Calculated properties

Cu4In4Te3SeS4 (No. 1) by PBEsol+U (remark: doubtful: it includes the strain energy of another functional's geometry) -> mixing energy relative to CuInSeS and CuInTeS in the P1 structure 4.255 meV atom⁻¹
Cu2In2TeSeS2 (No. 1) by LDA (remark: doubtful: it includes the strain energy of another functional's geometry) -> mixing energy relative to CuInSeS and CuInTeS in the P1 structure 5.298 meV atom⁻¹